Formula, Case, Theory, Remark, Result
elemental silicon, "nitrogen–carbon defect pair (N_Si–C_i), charge -1, atom: N with 3 Si at 1.76 to 1.78 Å, part of the defect", HSE06 ΔSCF on r²SCAN geometries, such values missed their lab check; one k-point can split like atoms by about 0.3 eV, N 1s core-level binding energy shift relative to substitutional N on the Si site in charge state -1 -0.31 eV
α-cristobalite SiO2(101) with 4.9 Q³ silanols/nm², "N atom (in C3H9NSi; bonded to 2 C and Si; accepting an H bond from O) of the adsorbed product of the step O-SiMe2(NMe2)* + H → O-SiMe(NMe2)* + CH4 (earlier: SiMe2(NMe2)2 binds at O-H and loses NMe2 as HNMe2), coverage = 0.61/nm2", HSE06 ΔSCF on r²SCAN+rVV10 geometries, not checked against measurements; the product may have lower forms, N 1s core-level binding energy minus that of N bonded to 2 C and one Si in SiMe2(NMe2)2(g) 0.92 eV
"hydroxylated monoclinic HfO2(-111), with 2.3 terminal OH and 2.3 bridging OH per nm²", "N atom (in C6H18HfN3; bonded to 2 C and Hf, and to Hf of the surface; one of 2 alike) of reacted Hf(NMe2)4 (split into C6H18HfN3 (on Hf and O) and C2H7N (with H from the slab, with no bond to the surface)), coverage 0.76 per nm²", PBEsol ΔSCF on r²SCAN+rVV10 geometries, not checked against measurements; other products may be lower, N 1s core-level shift with respect to N bound to 2 C and Hf in gas-phase Hf(NMe2)4 0.07 eV
bare Mo(110) surface, "N atom (bonded to 2 C and Hf) of intact adsorbed Hf(NMe2)4, coverage = 0.89/nm2", PBEsol ΔSCF on r²SCAN+rVV10 geometries, "not checked against measurements; the hole is probably overscreened in this small cell; a charge-transfer final state, so the main line may lie higher", N 1s core-level shift relative to N bonded to 2 C and Hf in gas-phase Hf(NMe2)4 (adsorbate-free surface's work function added) 0.04 eV